According to PBEsol on HSE06 geometries, Cl on O's site in monoclinic ZrO2 [P21/c] (charge 0, spin 1/2, on the O site with 3 Zr at a mean 2.09 Å, about C1 symmetry) has a net spin on all the Cl atoms of 0.01 electrons, a net spin on all the O atoms of 0.30 electrons and a net spin on all the Zr atoms of 0.69 electrons.
According to HSE06, S on Si's site next to interstitial Cl in diamond cubic Si [Fd-3m] (charge 0, spin 1/2, about Cs symmetry) has a net spin on all the Cl atoms of 0.03 electrons, a net spin on all the S atoms of 0.02 electrons and a net spin on all the Si atoms of 0.95 electrons.